Computed values

r²SCAN ΔSCF on r²SCAN+rVV10 geometries predicts that a Zr atom (in C3H9NOZr; bonded to N and O, and to 3 O of the surface) of the adsorbed product of the step (O)2Zr(NEtMe)2* + H2O → (O)2Zr(NEtMe)(OH)* + HNEtMe (earlier: Zr(NEtMe)4 binds at O-H and loses NEtMe as HNEtMe, then the grafted group loses NEtMe as HNEtMe to another O-H) on OH-terminated m-ZrO$_{2}$($\bar{1}$11) (4.5 bridging OH nm⁻²) (coverage = 0.75/nm2) (remark: not checked against measurements; the product may have lower forms; less sure for a transition metal in a compound) has a core-level Zr 3d5/2 binding-energy shift (relative to Zr bonded to 4 N in gaseous Zr(NEtMe)4) of 0.25 eV, an initial-state part of the Zr 3d5/2 shift (relative to Zr bonded to 4 N in gaseous Zr(NEtMe)4) of 0.83 eV and a final-state (screening) part of the Zr 3d5/2 shift (relative to Zr bonded to 4 N in gaseous Zr(NEtMe)4) of -0.58 eV.